Calculated properties

HISS gives the point defect Tiᵢ in GaN (total magnetic moment 0 μB for q = +4 and 1 μB for q = +3) (remark: an unsure charge correction; such values missed their lab check) an emission linewidth at 0 K for electron capture by the +4 charge state of 0.50 eV.
HISS predicts that Hg on Hf's site in monoclinic HfO2 (P21/c) (net spin 1 μB at charge -3 and 0 μB at charge -4, in a metastable form at charge -3) (remark: one charge is never the lowest (negative U); it has rearranged away from the named sites; the host also self-traps holes; such values missed their lab check) has a PL band width W(0 K) for hole capture by the -4 state of 0.47 eV.